Computed values

Q: What does r2SCAN give for Zr3N4 (R-3m, no. 166) ((0001)-plane biaxial strain: -1.6%)?
A: The E_strain is 9.890 meV atom⁻¹ and the average in-plane stress (σxx + σyy)/2 (tensile > 0) is -7.941 GPa.

Task: estimate the MACE-MPA-0+D3(BJ) (machine-learned potential) result for LaInO3 (P63/mmc, no. 194) (under uniaxial strain of -1% in the [11-20] direction).
Answer: E_strain 0.605 meV atom⁻¹ and σ_uniaxial (tensile > 0) -1.226 GPa

Q: What does PET-OMat-S (machine-learned potential) give for Ta4CoSi (I422, no. 97) (under uniaxial strain of -0.8% in the [110] direction)?
A: The E_strain is 0.781 meV atom⁻¹ and the σ_uniaxial (tensile > 0) is -1.965 GPa.

Q: What does r²SCAN+rVV10 give for Ga2O3 (Pbcn) (+2% uniaxial strain along [001])?
A: The E_strain is 3.441 meV atom⁻¹ and the σ_uniaxial (tensile > 0) is 5.807 GPa.

Task: estimate the r2SCAN result for Y2O2Te (I4/mmm, no. 139) ((110)-plane biaxial strain: +1.6%, cell clamped out of plane).
Answer: E_strain 5.610 meV atom⁻¹ and average in-plane stress (σxx + σyy)/2 (tensile > 0) 3.007 GPa

Q: What does vdW-DF3-opt2 give for HgZnSTe (I212121) (+0.75% uniaxial strain along [001])?
A: The E_strain is 0.116 meV atom⁻¹ and the σ_uniaxial (tensile > 0) is 0.227 GPa.

Task: estimate the PET-MAD-S 1.6 (machine-learned potential) result for TiPtSi (F-43m, no. 216) ((110)-plane biaxial strain: +1%).
Answer: E_strain 3.330 meV atom⁻¹ and average in-plane stress (σxx + σyy)/2 (tensile > 0) 3.040 GPa

Q: What does r²SCAN+D4 give for LiBiS2 (R-3m) (+0.75% biaxial strain in the (0001) plane)?
A: The E_strain is 0.808 meV atom⁻¹ and the average in-plane stress (σxx + σyy)/2 (tensile > 0) is 0.830 GPa.

Q: What does PBEsol give for Pb3Sn2Se4Te (R3m) (+4.5% shear strain between [0001] and [1-100])?
A: The E_strain is 8.979 meV atom⁻¹ and the stress in shear is 2.257 GPa.

Task: estimate the HSE06 result for CdPbGeO4 (Pmc21) (+1.6% biaxial strain in the (100) plane, other dimensions held).
Answer: E_strain 3.854 meV atom⁻¹ and average in-plane stress (σxx + σyy)/2 (tensile > 0) 2.661 GPa

Q: What does PBEsol give for ordered In0.6Al0.4P (I-4m2, no. 119) ((001)-plane biaxial strain: -1%)?
A: The E_strain is 1.506 meV atom⁻¹ and the average in-plane stress (σxx + σyy)/2 (tensile > 0) is -1.047 GPa.

Task: estimate the MS-PBEl result for Sr2Ca2SbBiO (I4mm) (+2% uniaxial strain along [001], other dimensions held).
Answer: E_strain 2.328 meV atom⁻¹ and σ_uniaxial (tensile > 0) 1.290 GPa

Task: estimate the PET-MAD-S 1.6 (machine-learned potential) result for tetragonal SrTiO3 (I4/mcm, no. 140) (shear strain of +1.2% between the [110] and [001] directions).
Answer: E_strain 0.351 meV atom⁻¹ and stress in shear 1.145 GPa

Q: What does r2SCAN give for ordered Mg0.75Zn0.25O (R-3m, no. 166) (under uniaxial strain of -0.5% in the [0001] direction)?
A: The E_strain is 0.275 meV atom⁻¹ and the σ_uniaxial (tensile > 0) is -1.663 GPa.

Q: What does HISS give for TiMoGeC3 (P3m1) (-0.8% biaxial strain in the (0001) plane)?
A: The E_strain is 2.411 meV atom⁻¹ and the average in-plane stress (σxx + σyy)/2 (tensile > 0) is -3.867 GPa.

Q: What does r2SCAN give for Cu2CdSiSSe3 (Cm, no. 8) (under uniaxial strain of +0.8% in the [100] direction)?
A: The E_strain is 0.329 meV atom⁻¹ and the σ_uniaxial (tensile > 0) is 0.609 GPa.

Q: What does GFN1-xTB (tight binding) give for 4H-Ag ((0001)-plane biaxial strain: -2%)?
A: The E_strain is 6.851 meV atom⁻¹ and the average in-plane stress (σxx + σyy)/2 (tensile > 0) is -3.042 GPa.

Task: estimate the r2SCAN result for NbAs2 (C2/m, no. 12) ((100)-plane biaxial strain: +3%).
Answer: E_strain 25.25 meV atom⁻¹ and average in-plane stress (σxx + σyy)/2 (tensile > 0) 7.091 GPa

Task: estimate the MACE-MPA-0 (machine-learned potential) result for NaLiCdO2 (C2/m, no. 12) ((001)-plane biaxial strain: +2.25%, cell clamped out of plane).
Answer: E_strain 6.451 meV atom⁻¹ and average in-plane stress (σxx + σyy)/2 (tensile > 0) 3.160 GPa

Task: estimate the r2SCAN result for CaBiS2Br (C2/m, no. 12) ((010)-plane biaxial strain: +1%).
Answer: E_strain 1.010 meV atom⁻¹ and average in-plane stress (σxx + σyy)/2 (tensile > 0) 0.573 GPa

Task: estimate the r2SCAN result for Ga3AlN2P2 (Cm, no. 8) (under uniaxial strain of +1.5% in the [010] direction).
Answer: E_strain 2.137 meV atom⁻¹ and σ_uniaxial (tensile > 0) 2.970 GPa

Q: What does GFN1-xTB (tight binding) give for B3N2P (Imm2, no. 44) ((100)-plane biaxial strain: -1.5%)?
A: The E_strain is 8.013 meV atom⁻¹ and the average in-plane stress (σxx + σyy)/2 (tensile > 0) is -11.25 GPa.

Q: What does r²SCAN+rVV10 give for H6O2ICl (R3m, no. 160) ((0001)-plane biaxial strain: -3%, cell clamped out of plane)?
A: The E_strain is 5.211 meV atom⁻¹ and the average in-plane stress (σxx + σyy)/2 (tensile > 0) is -1.799 GPa.

Task: estimate the r2SCAN result for Al3BP3As (Pmm2, no. 25) ((001)-plane biaxial strain: +1%, cell clamped out of plane).
Answer: E_strain 2.426 meV atom⁻¹ and average in-plane stress (σxx + σyy)/2 (tensile > 0) 2.081 GPa

Task: estimate the CHGNet 0.3.0 (machine-learned potential) result for Pt3Al (Pm-3m) (+1.6% biaxial strain in the (110) plane).
Answer: E_strain 4.024 meV atom⁻¹ and average in-plane stress (σxx + σyy)/2 (tensile > 0) 2.907 GPa

Task: estimate the r2SCAN result for CdHg3Te4 (I-42m) (+2.25% shear strain between [001] and [110]).
Answer: E_strain 1.079 meV atom⁻¹ and stress in shear 0.442 GPa

Task: estimate the Stillinger-Weber (force field) result for Zn2CdHgS3Se (Amm2, no. 38) ((100)-plane biaxial strain: +2.25%).
Answer: E_strain 8.666 meV atom⁻¹ and average in-plane stress (σxx + σyy)/2 (tensile > 0) 2.630 GPa

Task: estimate the r2SCAN result for Pb2Sn2SeTe3 (R3m, no. 160) ((0001)-plane biaxial strain: +1%, cell clamped out of plane).
Answer: E_strain 1.882 meV atom⁻¹ and average in-plane stress (σxx + σyy)/2 (tensile > 0) 0.846 GPa

Q: What does r2SCAN give for NiAs-type BaO (under uniaxial strain of +2.4% in the [1-100] direction)?
A: The E_strain is 2.745 meV atom⁻¹ and the σ_uniaxial (tensile > 0) is 1.794 GPa.

Q: What does r2SCAN give for MgSeO4 (I-4, no. 82) ((001)-plane biaxial strain: +1.5%)?
A: The E_strain is 0.403 meV atom⁻¹ and the average in-plane stress (σxx + σyy)/2 (tensile > 0) is 0.233 GPa.

Q: What does PET-MAD-S 1.6 (machine-learned potential) give for Lu2C3N6 (R32, no. 155) ((10-10)-plane biaxial strain: +1.5%)?
A: The E_strain is 3.260 meV atom⁻¹ and the average in-plane stress (σxx + σyy)/2 (tensile > 0) is 2.190 GPa.

Q: What does AM05 give for Sr2Ru4Si2AsP (Amm2) (-3% uniaxial strain along [010]) (remark: doubtful)?
A: The E_strain is 13.27 meV atom⁻¹.